First-principles data

Crystal	Space group	Case	Method	Remark	Result
rhombohedral ZnAlPS	#160	(112̄0) slab, 17.2 Å film	DFT-LDA	doubtful: it includes the strain energy of another functional's geometry	surface energy 0.85 J/m2
monoclinic Y₄BiAs₂Se	#10	lutetium on the yttrium site (Lu_Y) (next to 3 As, 2 Bi and 1 Se), 1 in 16	GGA-PBEsol	-	density of states within about 0.4 eV of the Fermi level 0.271 states/eV per atom
tetragonal Zr₃Nb₃C₂N₄	#99	neutral niobium antisite on the zirconium site (Nb_Zr) (site 1 of 3), 48-atom cell, from the pure elements	SevenNet-0 (machine-learned potential)	-	defect formation energy 1.31 eV
monoclinic Na₂CrF₄	#14	(010) slab, 9.4 Å film	vdW-DF-C09	-	computed band gap 1.32 eV
tetragonal Ni₆SnSe₂	#107	-	SevenNet-0 (machine-learned potential)	-	volume 14.2 Å³/atom
tetragonal RhPd₈	#139	-	optB86b-vdW	-	density of states within about 0.4 eV of the Fermi level 1.793 states/eV per atom
tetragonal TaZn	#129	-	HSE03	-	density of states within about 0.4 eV of the Fermi level 0.675 states/eV per atom
HfPt5Al	P4/mmm	neutral Al interstitial, 28-atom cell, from the pure elements	OFR2	doubtful: it includes the strain energy of another functional's geometry	defect formation energy -2.22 eV
monoclinic MgAg₈In₂	#12	(001) slab, 12.6 Å film	DFT-LDA	-	computed band gap 0.00 eV
cubic ThOs₂	#227	neutral vacancy on the thorium sublattice (V_Th), 24-atom cell	vdW-DF-cx	-	density of states within about 0.4 eV of the Fermi level 1.043 states/eV per atom
stannite-type Cu₂CdSnTe₄	-	sulfur on the tellurium site (S_Te), 12.5% S	HSE	-	computed gap between filled and empty levels 0.449 eV
Ca2FeMoO6	P21/c	-	GGA-PBEsol	-	shortest distance between two atoms 1.931 Å